Calculations on Ga on Al's site next to a vacancy of O in α-Al2O3 (space group R-3c) (charge 0) with r²SCAN yield an average net Bader charge of 2 aluminum atoms at a distance of 2.3 Å from the defect centre of 2.46 e, an average net Bader charge of 4 oxygen atoms at a distance of 2.4 Å from the defect centre of -1.60 e, a net Bader charge of one aluminum atom located 2.5 Å from the centre of the defect of 2.49 e, a net Bader charge of one oxygen atom located 2.7 Å from the centre of the defect of -1.70 e, an average net Bader charge of 2 oxygen atoms at a distance of 2.8 Å from the defect centre of -1.69 e and a net Bader charge of one oxygen atom located 3.0 Å from the centre of the defect of -1.69 e.

With r2SCAN on r2SCAN+rVV10 geometries, we obtain for a surface Al atom (bonded to 3 N, and to C of the adsorbate; 0.1 Å above the adsorbate-free surface's top heavy atom) beside intact adsorbed AlMe3 on clean AlN(10-10) surface (coverage 1.08 × 10¹⁴ cm⁻²) (remark: at best metastable, as a reacted form is lower) a ground-state Bader charge of Al of 2.39 e and a Bader charge on Al in the core-hole state, including the charge of the hole of 2.61 e.

With r2SCAN on r2SCAN+rVV10 geometries, we obtain for a surface Al atom (bonded to 6 Ni and 2 Al, and to O of the adsorbate; 0.2 Å above the adsorbate-free surface's top heavy atom) beside intact adsorbed acetic acid on clean NiAl(110) surface (coverage 1.08 × 10¹⁴ cm⁻²) (remark: at best metastable, as a reacted form is lower) a ground-state Bader charge of Al of 1.79 e and a Bader charge on Al in the core-hole state, including the charge of the hole of 0.41 e.